Computed values

Au4In (space group I4/m, tetragonal) by HSE06 hybrid DFT => B_0 127 GPa
LiAlSiGeO6 (space group P2, monoclinic) by evGW0@r2SCAN => computed smallest valence-to-conduction band gap at the same k-point 8.120 eV
TaCo6Ti5 (space group Cmmm), at 20 GPa by PBEsol+DMFT => computed band gap 0.00 eV
CHBr3 (space group P6_3, hexagonal), 3 GPa by optPBE-vdW (remark: doubtful) => directionally averaged hole effective mass (harmonic mean) 1.043 m₀
Cu2SiSe3 (space group Cc, monoclinic), +2.25% equibiaxial strain in (010) by DFT (PBEsol) => mean atomic volume 21.0 A^3/atom
Os2As2TeSe (space group P-1, triclinic) by r2SCAN+rVV10 => m_e* 0.57 m₀
ScTe4 (space group P4/mcc, tetragonal) by DFT (PBEsol) => B_0 30 GPa
Sr3In4O9 (space group R32) by SevenNet-l3i5 (machine-learned potential) => B_0 112 GPa
Ti3TaTl2C2 (space group P3m1) by HISS+SOC => DOS near E_F (about ±0.2 eV) 0.235 states/eV per atom
CoZn (space group Pmmn, orthorhombic) by WC => net spin moment 0.61 μB per atom
In7Pb5 (space group Pmm2, orthorhombic), +2.25% (001) biaxial strain, out-of-plane dimension fixed by HISS (remark: doubtful) => E_strained − E_unstrained 7.798 meV atom⁻¹
La2SnCl2 (space group R-3m, rhombohedral) by optPBE-vdW (remark: without LO-TO splitting) => maximum zone-center phonon frequency (no LO-TO splitting) 183 cm⁻¹
Nb2Re2S5Te3 (space group P3m1), +2% biaxial strain in the (0001) plane by rev-vdW-DF2 => DOS near E_F (about ±0.4 eV) 0.776 states/eV per atom, E_strained − E_unstrained 5.879 meV atom⁻¹, avg. in-plane stress (+ = tension) 2.362 GPa
Re4CrSi3 (space group I4/mcm, tetragonal) by vdW-DF-C09 => DOS near E_F (about ±0.4 eV) 0.785 states/eV per atom
Cu2MnSiS3Se (space group Cm, monoclinic), 2.5 GPa by HSE06 hybrid DFT => cell parameter a 7.658 Å, b lattice parameter 7.634 Å, unit-cell parameter c 6.405 Å, density 4.232 g cm⁻³, average nearest-neighbour interatomic distance 2.220 Å, shortest center-to-vertex distance in the Se coordination polyhedron 2.256 Å
PbAs (space group C2/m, monoclinic) by PET-OMat-S (machine-learned potential) (remark: doubtful: it includes the strain energy of another functional's geometry) => formation energy 0.05 eV atom⁻¹